{"formula": "C2H4Sb4", "sg": "Cc", "xc": "MS-B86bl", "remark": "doubtful", "directionally averaged hole effective mass (harmonic mean) [mₑ]": 0.734}
{"formula": "Na₂ZnSiSe₄", "sg": "I4̄2m, #121", "xc": "DFT (PBEsol)", "directionally averaged hole effective mass (harmonic mean) [mₑ]": 0.946, "elastic tensor component C11 [GPa]": 44.59, "elastic tensor component C12 [GPa]": 38.22, "elastic tensor component C13 [GPa]": 25.53, "elastic tensor component C33 [GPa]": 66.62}
{"formula": "silver gallium telluride AgGaTe₂", "sg": "I4̄2d, #122", "case": "+0.5% [110] uniaxial strain", "xc": "DFT (PBEsol)", "remark": "doubtful: the gap is so narrow that the bands may be inverted", "directionally averaged hole effective mass (harmonic mean) [mₑ]": 0.075}
{"formula": "cesium lithium indium chloride Cs₂LiInCl₆", "sg": "Fm3̄m, #225", "case": "lattice parameters set to Cs₂LiFeCl₆ values", "xc": "WC", "remark": "doubtful", "directionally averaged hole effective mass (harmonic mean) [mₑ]": 1.281}